DFT results

Pb2GaSbO6 (space group P4/mmm, No. 123) by PBE -> lowest Γ-point phonon frequency excluding acoustic modes (imaginary reported as negative) -66.08 1/cm
Na2MgSn (space group P63/mmc, No. 194) by PBEsol -> lowest Γ-point phonon frequency excluding acoustic modes (imaginary reported as negative) 47.82 1/cm
Ga5AlP6 (space group C222, No. 21), (001)-plane biaxial strain: +2.4% by PBEsol -> lowest Γ-point phonon frequency excluding acoustic modes (imaginary reported as negative) 95.52 1/cm
GaAlPSb (space group Pmm2, No. 25), +2% biaxial strain in (010), no Poisson relaxation by PBEsol -> lowest Γ-point phonon frequency excluding acoustic modes (imaginary reported as negative) 76.75 1/cm
HfNbC2 (space group P4/mmm) by PBEsol -> lowest Γ-point phonon frequency excluding acoustic modes (imaginary reported as negative) 192.8 1/cm
MnCo2 (space group P-3m1, No. 164) by PET-OMat-S (machine-learned potential) -> lowest Γ-point phonon frequency excluding acoustic modes (imaginary reported as negative) 141.0 1/cm
lithia (Li2O) (space group Fm-3m, No. 225), (111)-plane biaxial strain: +1% by PBE+D3(BJ) -> lowest Γ-point phonon frequency excluding acoustic modes (imaginary reported as negative) 458.2 1/cm
Mg4SSe3 (space group R3m) by MACE-MPA-0 (machine-learned potential) -> lowest Γ-point phonon frequency excluding acoustic modes (imaginary reported as negative) 44.11 1/cm
NbRuSb (space group F-43m, No. 216), constrained to the NbCoSb lattice by rVV10 -> lowest Γ-point phonon frequency excluding acoustic modes (imaginary reported as negative) 215.7 1/cm
Ir2Pd2Si3Ge (space group Pm, No. 6) by PET-OMat-S (machine-learned potential) -> lowest Γ-point phonon frequency excluding acoustic modes (imaginary reported as negative) 83.32 1/cm
Mn2CoCuSb2 (space group P-4m2, No. 115) by MACE-MPA-0 (machine-learned potential) -> lowest Γ-point phonon frequency excluding acoustic modes (imaginary reported as negative) 93.91 1/cm
Ca2LaCP (space group P4mm, No. 99) by PET-OMAD-S (machine-learned potential) -> lowest Γ-point phonon frequency excluding acoustic modes (imaginary reported as negative) 76.06 1/cm
t-tellurium, +3.6% axial strain in the [0001] direction by PBE+rVV10L -> lowest Γ-point phonon frequency excluding acoustic modes (imaginary reported as negative) 76.50 1/cm
ordered Mg0.5Zn0.5O (space group R-3m, No. 166) by PBE -> lowest Γ-point phonon frequency excluding acoustic modes (imaginary reported as negative) 153.8 1/cm
ordered Cd0.5Hg0.5Se (space group P3m1, No. 156) by PBE -> lowest Γ-point phonon frequency excluding acoustic modes (imaginary reported as negative) 27.90 1/cm
TiAgAl (space group P3m1, No. 156) by PBE (remark: doubtful) -> lowest Γ-point phonon frequency excluding acoustic modes (imaginary reported as negative) 51.29 1/cm